SnMgSeTe (R3m); PBEsol; ΔEf -0.66 eV atom⁻¹
ordered K0.5Rb0.5H (P4/mmm); PBE; ΔEf -0.10 eV atom⁻¹